Crystal & Symmetry & Theory & Density of states within about 0.2 eV of the Fermi energy [states/eV per atom] \\
\hline
IrTi$_{5}$ & Cmmm, no. 65 & WC & 1.384 \\